First-principles data

When unstrained GaAs (zincblende, F-43m) is measured, the band gap is 1.4 eV.
Task: estimate the HSE06@PBE result for zinc-blende gallium(III) arsenide (-1.2% uniaxial strain along [110]).
Answer: calculated bandgap 1.1 eV

Task: estimate the PBE result for calcite CaCO3 (R-3c).
Answer: hole eff. mass (directional harmonic avg.) 2.568 m0

Task: estimate the PBEsol result for delta-niobium dihydride (-2.4% uniaxial strain along [001]).
Answer: D_calc 6.891 g/cm3, average nearest-neighbor distance ⟨dNN⟩ 1.952 Å, d_min(Nb–first shell) 1.952 Å, largest Nb–ligand distance in the first coordination shell 1.952 Å and mean transverse strain ε_trans 0.815 %

Task: estimate the PBEsol result for GaBP₂ (P4̄m2).
Answer: formation enthalpy -0.2 eV/atom

Task: estimate the BLYP result for alpha′-Ag3In (Pm-3m).
Answer: DOS within ~0.2 eV of EF 0.348 states/eV per atom and average electron speed at the Fermi level 11.28 10⁵ m/s

Q: What does r²SCAN give for NaCl-type tin arsenide (at 4.5 GPa)?
A: The volume per atom is 22 A^3/atom.

Q: What does HSE06@PBE give for cubic perovskite RbZnF3 (Pm-3m)?
A: The calculated smallest direct gap is 7.504 eV.

Q: What does EAM (force field) give for Ti₂TaAl₅ (P4/mmm)?
A: The volume per atom is 17 A^3/atom.